First-principles data

compound, case, method, remark, "mean formation energy per adsorbate (4.3 per nm², against CH4(g) and H2(g)) [eV]", "mean formation energy per adsorbate (5.6 per nm², against CH4(g) and H2(g)) [eV]"
adlayer of Cp on Mo/N-terminated β-Mo2N(001), 1.62 nm² cell, rev-vdW-DF2, "not checked against measurements; a forced packing, past saturation; the program warned about an electronic state", 4.73, 5.38